Simulation summary

According to PBE, HgPbSe2 in P4mm, no. 99 (pressure: 2 GPa) (remark: doubtful) has a density of states N(E) averaged over approximately EF ± 0.2 eV of 0.319 states/eV per atom and an average electron speed at the Fermi level of 6.590 10⁵ m/s.